Computed values

At the r²SCAN+U level, BaCrF5 in P212121 shows a shortest Cr–F bond length of 1.88 Å and a shortest Ba–F bond length of 2.67 Å.